Calculated properties

monoclinic ordered In0.4Ga0.6P0.4Sb0.6 in Cm
functional: r²SCAN
lattice parameter a: 14.12 angstrom
length of lattice vector b: 4.262 angstrom
unit cell dimension c: 10.37 angstrom

(010)-oriented monoclinic Pb3SnSSe3 surface in Cm, 4.2 Å slab
functional: HSE12+SOC
calculated direct band gap: 2.052 eV

cubic CaPd3S4 in Pm-3n
functional: HSE06
calculated ε(lowest unoccupied) − ε(highest occupied): 0.048 eV

rhombohedral Yb3Pd4 in R-3, He(i)^0, 28-atom simulation cell
functional: r²SCAN
electronic density of states near the Fermi level (within about 0.4 eV): 0.330 states/eV per atom

(101)-oriented tetragonal Co2PtNi2Al5 surface in P4/mmm, 5.5 Å slab
functional: PBEsol
electronic density of states near the Fermi level (within about 0.2 eV): 0.682 states/eV per atom
spin polarization near EF: -22.01 %
max. atomic spin moment ms: 1.187 Bohr magnetons

(10-10)-oriented hexagonal FrSnAs surface in P6_3mc, 14.6 Å slab
functional: HSE06
remark: doubtful: it includes the strain energy of another functional's geometry
γ_surf: 0.39 J/m^2

orthorhombic AgHg2GaSe2S2 in Fmm2
functional: LDA
remark: doubtful: it includes the strain energy of another functional's geometry
formation enthalpy: -0.34 eV/atom

orthorhombic calcium indate (CaIn2O4) in Cmcm, N(O) (next to 2 Ca and 3 In), 1 out of 16
functional: r²SCAN
energy of substitution: 5.11 eV

(101)-oriented tetragonal MoNi4 surface in I4/m, 8.9 Å slab
functional: HISS+SOC
workfunction: 4.64 eV

Ta3S4 in P63/m
functional: HSE06
electronic density of states near the Fermi level (within about 0.4 eV): 0.254 states/eV per atom

orthorhombic Mo4Fe3 in Cmmm
functional: HISS
electronic density of states near the Fermi level (within about 0.4 eV): 0.534 states/eV per atom
spin polarization near EF: -2.03 %
max. atomic spin moment ms: 3.099 Bohr magnetons

V3Ga2N in P4132, B substituting for N, 1 in 4
functional: HSE06
remark: doubtful: it includes the strain energy of another functional's geometry
energy of substitution: 1.24 eV